Computed values

bilayer of GaSe-type GaInTe2 (Te-Ga-In-Te from the bottom) on GaSe-type GaInTe2 (Te-In-Ga-Te from the bottom) with its upper layer shifted 5/12 of the cell's long diagonal from AbbA AccA stacking, sites lettered from the bottom, anions in capitals, AbbA BaaB is at 1/3
functional: r²SCAN+rVV10
remark: not checked against measurements
ΔE relative to AbbA BaaB stacking: 10.84 meV per unit cell
perpendicular distance between facing atomic planes of neighbouring layers: 3.587 Å

bilayer of GaSe-type Ga2SeTe (Se-Ga-Ga-Te from the bottom) in AbbA AccA stacking, stacking sequence read from the bottom up, capital letters denote anions
functional: r²SCAN+rVV10
remark: not checked against measurements
ΔE relative to AbbA BaaB stacking: 74.25 meV per unit cell
perpendicular distance between facing atomic planes of neighbouring layers: 4.136 Å
dipole potential step (upper vacuum relative to lower vacuum): 715.3 mV